First-principles data

HfTiSi4 (F222), neutral Si vacancy (14-fold site), 36-atom cell / r²SCAN / D(E) averaged from about 0.4 eV below to about 0.4 eV above E<sub>F</sub> 0.375 states/eV per atom